rev-vdW-DF2 run on CoH(PF3)4 on Si-terminated CoSi2(111) with 6.1 Co atoms per nm² preadsorbed, 1.49 nm² cell (remark: an adsorbed state may be short-lived) finished: shortest H-Co distance (adsorbate H, surface Co) = 1.69 Å, r_max(Co–P), adsorbate-internal bonds = 2.09 Å, r_max(F–P), adsorbate-internal bonds = 1.60 Å, Co-H bond length of the adsorbed species = 1.65 Å